Calculated properties

At the WC level, Cu2SnTe3 (Cm) (Cm configuration) shows an electronic density of states near the Fermi level (within about 0.4 eV) of 0.410 states/eV per atom.
At the PBEsol level, Zr3Ni4Ge4 (Immm) (+1.2% biaxial strain parallel to (001)) shows an electronic density of states near the Fermi level (within about 0.4 eV) of 0.441 states/eV per atom, an energy relative to the unstrained structure of 4.155 meV atom⁻¹ and an average of the two in-plane principal stresses (tension taken as positive) of 3.937 GPa.
According to r2SCAN, ZrTiPt10 (C2/m) has an electronic density of states near the Fermi level (within about 0.4 eV) of 0.747 states/eV per atom.
According to LDA, Hf2Fe2Ir2InGa (P-4m2) has an electronic density of states near the Fermi level (within about 0.4 eV) of 0.433 states/eV per atom.